Calculated properties

| Compound | Space group | Case | Method | Remark | Result |
|---|---|---|---|---|---|
| ordered Sn$_{0.75}$Ge$_{0.25}$Se | Pm | -0.75% uniaxial strain along [010] | DD-RSH-CAM | - | calculated band gap 0.88 eV |
| Al1 Mo1 Rh2 | I4/mmm | - | HSE06 | - | magnetic moment 0.21 μB per atom |
| α-ZnP2 | P43212 | +1.5% shear strain between [001] and [100] | PBEsol | - | energy relative to the unstrained cell 0.636 meV/atom; shear stress 0.704 GPa |
| antiperovskite Sr$_3$SnO | - | - | r2SCAN | doubtful: the gap is so narrow that the bands may be crossed or inverted | calculated band gap 0.05 eV |